First-principles data

HfSe$_{3}$ (hafnium triselenide) (P2$_{1}$/m), In$_\text{Se}$ center (site 2 of 3), 1 in 24 by MGGAC => computed ε(lowest unoccupied) − ε(highest occupied) 0.000 eV
Cd$_{2}$GeAs$_{4}$ (Pnma), Sb$_\text{Ge}$ center, 1 in 4 by PBEsol+D3 => computed ε(lowest unoccupied) − ε(highest occupied) 0.000 eV
Te$_{2}$Br (ditellurium bromide) (Pnma), I$_\text{Te}$ center (site 1 of 4), 1 in 32 by rVV10 => computed ε(lowest unoccupied) − ε(highest occupied) 0.000 eV
beta-tellurium(VI) oxide, Ta$_\text{Te}$ center, 25% Ta by RS-DDH => computed ε(lowest unoccupied) − ε(highest occupied) 0.000 eV, net spin magnetisation per cell 1 Bohr magnetons, maximum site-projected spin moment 0.149 Bohr magnetons
Mg3Zn3Se4Te2 (P3m1), Sb substituting for Te (site 1 of 2), 1 in 6 by DFT-HSE06 => computed ε(lowest unoccupied) − ε(highest occupied) 0.000 eV
HgPo (mercury polonide) (P3$_{1}$21) by DFT-PBEsol => computed ε(lowest unoccupied) − ε(highest occupied) 0.120 eV
Mg$_{3}$CrN$_{4}$ (Pmn2$_{1}$), Si$_\text{N}$ center (site 1 of 3), 6.25% Si by HISS => computed ε(lowest unoccupied) − ε(highest occupied) 1.324 eV, net spin magnetisation per cell 1 Bohr magnetons, maximum site-projected spin moment 1.056 Bohr magnetons
Sn$_{7}$SiGe$_{8}$ (P1), V$_\text{Ge}^{×}$ center (site 2 of 8), 32-atom cell by DFT-PBEsol => computed ε(lowest unoccupied) − ε(highest occupied) 0.000 eV